compound; space group; method; surface energy per unit area [J/m2]
rock-salt InTe(311) surface; -; r2SCAN+rVV10; 0.44
Ag₄Zn₃Al₂(212) surface; P1̄, No. 2; r2SCAN+rVV10; 1.18